First-principles data

With r²SCAN, we obtain for an O atom (bonded to 2 Ga and 1 Zn; 2.84 Å from the defect) at interstitial H (charge -1; as H on metal; nearest metals Zn at 1.6 Å, In at 2.0 Å, Ga at 2.9 Å, Ga at 3.1 Å and In at 3.3 Å) in amorphous InGaZnO4 of low density (5.24 g/cm³) (remark: such values missed their lab check; a learned potential made the glass; usually not the lowest form at this charge) a quadrupole coupling C_Q of ¹⁷O of 4.60 MHz and a field-gradient asymmetry η of 0.59.